First-principles data

With DFT (LDA), we obtain for the (010) BiSeI surface in Pnma (6.3 Å thin film) a mean distance to the nearest neighbour of 2.785 Å, a distance between the film's outermost nuclei of 4.448 Å and a shortest distance between two atoms of 2.540 Å. With rev-vdW-DF2, we obtain for Ge substituting for Si (next to 6 Ni and 3 Pd) in PdNiSi in P31m (1 in 9) a density of states within about 0.4 eV of the Fermi level of 0.286 states/eV per atom. Calculations on Al2Ru in Fm-3m with DFT (LDA) yield a volume of 16.0 Å³/atom. With DFT-PBE, we obtain for the (100) MnFeGe4 surface in I422 (11.9 Å thin film) a density of states within about 0.2 eV of the Fermi level of 0.610 states/eV per atom, a spin polarisation near the Fermi level of -31.06 % and a largest spin moment on one atom of 3.161 μB. Calculations on AlInSc2O6 in Cm with PBE0 yield a computed band gap of 5.30 eV. With DFT-PBE, we obtain for the point defect P_Se (site 1 of 2) in KNaLi2Se2 in P4mm (doped with 6.25% phosphorus and biaxially strained by +1% in the (001) plane) a net spin moment of the cell of 1 μB and a largest spin moment on one atom of 0.385 μB. With MACE-MPA-0 (machine-learned potential), we obtain for the (110) MoCrAl surface in I4mm (4.3 Å thin film) a surface energy of 1.96 J/m2. With HSE06@PBE, we obtain for the neutral point defect Mg_Sn in MgSn2Br6 in P-31m (supercell of 27 atoms) a computed widest gap near the Fermi level of 2.666 eV and a computed gap between filled and empty levels of 2.666 eV.